formula; symmetry; case; method; vacuum work function [eV]
rhombohedral AuAg (11-20) surface; #166; thickness t = 4.4 Å; DFT-PBE; 4.78